Q: What does OFR2 give for Sc4FeAl3 (space group P4/mmm) ((001) biaxial strain, ε_∥ = +2.4%, ε_⊥ = 0)?
A: The theoretical band gap is 0.00 eV.

Task: estimate the evGW0@r²SCAN result for BeZnSiGeAs4 (space group P1).
Answer: theoretical band gap 1.41 eV